Computed values

Crystal; Case; Method; Remark; Ionization potential [eV]
GeBiSbSe4; 2D form; PW91; -; 5.62
WMoS4; 2D form, +0.75% biaxial strain in its plane; HSE06; -; 6.33
In3GaSe3S; 2D form; MS2; doubtful; 6.14
Sc2Se2Te; sheet; LDA; -; 5.73
zirconium(IV) selenide; 2D form; HSE06; -; 6.00
lead dibromide; 2D form; PBE0@PBE; -; 8.04
Ga2TeSe; 2D form, +1.5% uniaxial strain along a shortest lattice vector; PBE; doubtful; 5.61
Ge2NCl; sheet, +2% biaxial strain in its plane; LDA; -; 5.00
stannous oxide; 2D form; LDA; -; 5.70
BiVTe3; 2D form; r²SCAN+D3(BJ); doubtful; 4.70
platinum(IV) sulfide; 2D form; PBEsol; -; 6.35
BiTeCl; sheet; PBEsol; doubtful; 5.90
SnPtSe4; sheet, -1.5% biaxial strain in its plane; PBEsol; -; 5.42
In2SeS; 2D form, +1.2% uniaxial strain along a shortest lattice vector; PBE; doubtful; 6.13
GeSb2S4; 2D form; PBE0@PBE; doubtful; 5.70
tungsten disulphide; 2D form, +3.2% uniaxial strain in its plane, at right angles to a shortest lattice vector; PBEsol; -; 5.75